Calculated properties

Crystal	Symmetry	Case	Functional	Remark	Result	experiment
AlZnSrLiO₄	I4̄, tetragonal	-	r2SCAN	-	heat of formation -2.6 eV/atom	-
Na₂Ca₃H₂P₂O₈	P2₁/c, monoclinic	-	HSE06	-	computed minimum vertical gap between the valence and conduction bands 5.69 eV	-
Zr₁₆Te₃₁	P3m1, trigonal	-	r2SCAN	-	heat of formation -1.0 eV/atom	-
In₂Mg₁₃PbAg₄Te₂₀	I4̄, tetragonal	-	r²SCAN+rVV10	-	average volume per atom 34 Å3/atom	-
MgLi₃CsTe₃	Cmme, orthorhombic	-	r²SCAN+rVV10	-	bulk modulus 22 GPa	-
GaZn₃NaS₅	P2₁2₁2₁, orthorhombic	-	r²SCAN+rVV10	-	heat of formation -1.0 eV/atom	-
AlAsO4	P-1	-	a fit to the RPA's screening (on r²SCAN's bands)	-	screening wave vector 1.42 Å⁻¹	-
Er₃TbBr₆	P2/m, monoclinic	-	r²SCAN+rVV10	-	degree of elongation of the equilibrium particle shape 3.16; flatness of the equilibrium crystal shape 1.59; percentage of total facet area from the dominant form in the equilibrium morphology 46 %; average surface energy of the equilibrium crystal shape 0.24 J/m2; 5 nm particle formation energy -1.667 eV/atom; sphericity of the Wulff shape 0.72	-
Ir₃Os₇La₁₀Si₁₀	Pmm2, orthorhombic	-	r2SCAN	-	mass density 9.17 g/cm3; formation energy ΔE_cp relative to the most competing phases 10 meV atom⁻¹; crystal binding energy relative to isolated atoms 6.29 eV/atom; density of states at the Fermi level 0.58 per eV per atom	-
BaMg₃CrO₁₂P₂	P3̄, trigonal	-	r²SCAN+rVV10	-	average volume per atom 12 Å3/atom	-
Ca2Mg2Zn4As2Te3Se2	R3m	-	DD-RSH-CAM with spin-orbit coupling	-	computed DD-RSH-CAM minimum direct gap minus fundamental gap 0.00 eV	-
(311)-oriented Cu₁₅Sb₄BTe₂₀ surface	P4̄, tetragonal	slab: large	r2SCAN	-	r²SCAN adsorption energy of H₂O -0.35 eV; r²SCAN adsorption energy of NH₃ -1.21 eV; adsorption energy of H₂O relative to that of NH₃ at the r²SCAN level 0.87 eV	-
WZn₃O₆	Pa3̄, cubic	-	r2SCAN	-	heat of formation -1.9 eV/atom	-
TiSi2-type Al₂Ru	-	-	r2SCAN	-	bulk modulus 184 GPa	-
B3 beryllium telluride	-	-	r²SCAN+rVV10	-	net magnetization 0.0 μB/atom	-
(100)-oriented IrOs₂FeMn₂ surface	Pmma, orthorhombic	-	RPBE	on (100), next to Ir, Mn and Os	dissociative adsorption barrier of gas-phase N₂ (RPBE) 1.41 eV	-
Bi₅La₃O₁₂	I4̄3m, cubic	element: O, temperature: 1200, vacancies: 2	PET-MAD corrected by r²SCAN, by classical dynamics	from a line fitted to a curved Arrhenius plot	E_a for O diffusion (2% O-site vacancies, DFT-corrected MLIP-MD) 1.67 eV	-
TaTi₄O₂	P6₃/mmc, hexagonal	-	r2SCAN	-	mass density 7.35 g/cm3; formation energy ΔE_cp relative to the most competing phases 57 meV atom⁻¹; crystal binding energy relative to isolated atoms 6.27 eV/atom; density of states at the Fermi level 0.67 per eV per atom	-
PtVO4	I41md	-	r²SCAN+rVV10	-	net magnetization 0.0 μB/atom	-
(111̄)-oriented Sc₇AuBi₈Sr₁₆O₄₈ surface	P1̄, triclinic	-	r2SCAN	-	surface energy σ 1.2 J/m2	-
CuLuSrS₃	Cmcm, orthorhombic	-	DD-r²SCANH with spin-orbit coupling	-	difference between the lowest direct and fundamental band gaps (E_dir − E_g) in DD-r2SCANH 0.22 eV	-
CdSnO₄H₂	Cm, monoclinic	-	r2SCAN	-	bulk modulus 81 GPa	-
Bi₄Ag₃O₁₂	R3̄, rhombohedral	-	r2SCAN	-	net magnetization 0.1 μB/atom	-
TaSeS₂	P2₁/m, monoclinic	-	r²SCAN+D4	-	G-modulus 32 GPa; Young's modulus 80 GPa	-
VAlN₂	P6₃/mmc, hexagonal	-	DD-RSH-CAM	-	computed DD-RSH-CAM minimum direct gap minus fundamental gap 0.44 eV	-
Cu2HgSiTe2S2	C2	-	derived from HSE06, and from the study of doping limits (r²SCAN, against HSE06's band edges)	-	separation of the n-type and p-type Fermi-level pinning energies 0.64 eV	-
CeN	Fm-3m	-	r2SCAN	-	mass density 7.81 g/cm3; formation energy ΔE_cp relative to the most competing phases -165 meV atom⁻¹; crystal binding energy relative to isolated atoms 6.08 eV/atom; density of states at the Fermi level 0.88 per eV per atom	density = 7.89 g/cm³, cohesive energy = 293 kcal/mol (six-coordinate structure)
BaAu2SnSe4	Pban	(010) surface	r2SCAN	-	VBM depth below vacuum 5.7 eV	-
vaterite LuBO3	C2/c	(31-1) surface	r2SCAN	-	surface energy σ 1.0 J/m2	-
2H-niobium ditelluride	-	-	HSE06	-	computed band-gap energy 0.0 eV	NbTe2 (phase not stated): band gap = 0 eV (metallic, no gap)
(112̄0)-oriented Zn₃Li₄S₅ surface	R3m, rhombohedral	-	r2SCAN	-	surface energy σ 0.5 J/m2	-
Ni₂₀Ca₃Ge₆	Fm3̄m, cubic	-	r2SCAN	the magnetic order is undecided	net magnetization 0.0 μB/atom	-